Crystal; System; Functional; Mean length of the stretching bonds [Å]
α-cristobalite SiO2(101) with 4.9 single silanols per nm²; "band of the Si-O stretch of O bonded to Hf and Si (mixed with the Hf-O stretch of O bonded to Hf and Si; one mode per cell) at the reacting site before the step O-Hf(OMe)3* → O-HfH(OMe)2* + H2C=O (earlier: Hf(OMe)4 monomer binds at O-H and loses OMe as MeOH), 1.6 nm² cell"; rev-vdW-DF2; 1.616